Simulation summary

* the reaction Ru(C6H6)(chd)* → Ru(chd)* + C6H6* on Ru(10-15) precovered with 1.2 chd per nm², 1.69 nm² cell, chd: 1,3-cyclohexadiene: harmonic transition-state theory on RPBE//rev-vdW-DF2 (remark: DFT didn't follow the whole path; may be too fast, as any rise to the separated fragments isn't counted) base-10 logarithm of the reaction probability per incident gas molecule at 300 °C, if not blocked by the layer -5.3